Crystal  Symmetry  Theory  Remark  Result
SrVSb2  I4/mmm  PBEsol  not the ground state  D_calc 6.174 g/cc; average nearest-neighbor distance ⟨dNN⟩ 2.912 Å; a-axis lattice constant 4.171 Å; lattice parameter c 23.63 Å; mean distance between the Sb site and its first-shell neighbors 3.024 Å
orthorhombic Ni2InSb  Pmn21  PBE  -  enthalpy of formation -0.2 eV per atom